Computed values

Mg2Ir3Sb, (10-10) film, about 8 Å thick (on the ordered crystal's own axes), with Cd for the outermost Mg
functional: HSEsol
work function: 4.7 eV

Ba<sub>5</sub>ZnIn<sub>2</sub>(010) surface (Pbam), 14.1 Å film
functional: HSE06
work function: 2.1 eV

ZrBi (P4/nmm), (101) surface, 13.4 Å film
functional: r²SCAN
work function: 3.4 eV

Ba<sub>2</sub>In<sub>3</sub>Bi<sub>2</sub>, (100) slab, about 12 Å thick (on the ordered crystal's own axes), with As for the outermost Bi
functional: PBEsol
work function: 3.3 eV

Sn<sub>2</sub>Se<sub>3</sub>(10-11) surface (R-3c), 8.7 Å film
functional: HSE06
remark: doubtful: this k-mesh is coarse for a metal
work function: 5.3 eV

Mg<sub>8</sub>Bi(101) surface (I4/mmm), 12.1 Å film
functional: r²SCAN
work function: 3.5 eV

Co(0001) surface (R-3m), 22.6 Å film
functional: r²SCAN
work function: 4.6 eV
expt.: Co (P63/mmc): work function = 5.2 eV (single crystal, (0001) face, angle-resolved photoemission)

Hf<sub>2</sub>Rh<sub>2</sub>In(100) surface (P4/mbm), 11.3 Å film
functional: PBEsol
work function: 3.8 eV

CaIr<sub>2</sub>Zn<sub>4</sub>(101) surface (I4/mmm), 8.2 Å film
functional: HSEsol
work function: 4.8 eV

TlNi<sub>3</sub>O<sub>6</sub>(100) surface (C2/m), 9.4 Å film
functional: LDA
work function: 6.6 eV

Sr<sub>3</sub>MnN<sub>3</sub>(0001) surface (P6<sub>3</sub>/m), 7.8 Å film
functional: r²SCAN
remark: doubtful
work function: 2.6 eV

Ta<sub>5</sub>Sb<sub>4</sub>(001) surface (I4/m), 3.5 Å film
functional: PBEsol
work function: 4.2 eV

Mg<sub>4</sub>NbRh<sub>5</sub>(110) surface (P4/mmm), 8.8 Å film
functional: r²SCAN
work function: 4.4 eV

Pd4Si, (101) film, about 9 Å thick, with Au for the outermost Pd
functional: PBEsol
work function: 5.0 eV

Ti2IrRh (Cmcm), (001) surface, 6.4 Å film
functional: PBEsol
work function: 4.5 eV

ZrTiAg(110) surface (P4/nmm), 9.8 Å film
functional: PBEsol
work function: 4.2 eV